Computed values

At the r²SCAN level, Sr4Zr4O11 [P1] shows a theoretical non-polar reference's band gap of 0.59 eV.
At the r²SCAN level, PdGeS [Pca2_1] shows a theoretical non-polar reference's band gap of 0.15 eV.
At the r²SCAN level, barium gallate [P6_3] shows a theoretical non-polar reference's band gap of 3.81 eV.
According to r²SCAN, Mg2GaTaN4 [Pmn2_1] has a theoretical non-polar reference's band gap of 2.13 eV.
At the r2SCAN+U level, NiCr2TiO6 [R3] shows a theoretical non-polar reference's band gap of 1.85 eV.
According to r²SCAN, MgZnS2 [P3m1] has a theoretical non-polar reference's band gap of 1.52 eV.
According to r2SCAN+rVV10, ZnBeTe2 [Pmn2_1] has a theoretical non-polar reference's band gap of 1.57 eV.
According to r²SCAN, BiGaO3 [Pmc2_1] has a theoretical non-polar reference's band gap of 1.69 eV.
According to r²SCAN, CuV4O11 [Cm] has a theoretical non-polar reference's band gap of 0.89 eV.
At the r²SCAN level, RbAu(IO3)4 [C2] shows a theoretical non-polar reference's band gap of 0.73 eV.
At the r²SCAN level, zinc(II) oxide [P6_3mc] shows a theoretical non-polar reference's band gap of 0.66 eV.
At the r²SCAN level, Sm3Si6N11 [P4bm] (remark: 4f levels left out) shows a theoretical non-polar reference's band gap of 1.31 eV.